According to DFT-r2SCAN, the complex formed by Sc replacing Zr and N replacing O in m-ZrO₂ (charge +4, at a 3-fold site of O, C1 symmetry, local vibrational mode: the 2nd highest of 2) (remark: its lab check passed, but had no case like this; the structure may be metastable in r2SCAN) has a harmonic vibrational frequency of 877 cm-1, an ω_harm (72-site cell, 1 k-point) of 881 cm-1, a harmonic LVM frequency (defect nitrogen as ¹⁵N instead of ¹⁴N) of 859 cm-1 and a harmonic wavenumber after ¹⁶O → ¹⁸O isotopic substitution of one oxygen atom 1.40 Å from the defect's nitrogen of 869 cm-1.